Formula, Space group, System, Method, Result
AlMo4W, #12, -, r²SCAN, unscreened plasma energy of free electrons 3.61 eV; least unscreened plasma energy over polarisations 3.42 eV; lowest plasmon 23.56 eV; sunlight absorbed by an opaque piece 39 %; daylight through a 10 nm film 13 %; width of hyperbolic range 0.00 eV
NpAgNaBr6, #163, -, r²SCAN+rVV10, magnetisation 0.13 T
MgZr2Ir9, P4/mmm, -, r²SCAN, nearest neighbours (Ir–Ir) 2.73 Å; nearest neighbours (Mg–Ir) 2.73 Å; nearest neighbours (Zr–Ir) 2.78 Å
BiSn3Ni12, #123, tin-119 Mössbauer spectra, r²SCAN, mean isomer shift against CaSnO3 or SnO2 1.39 mm/s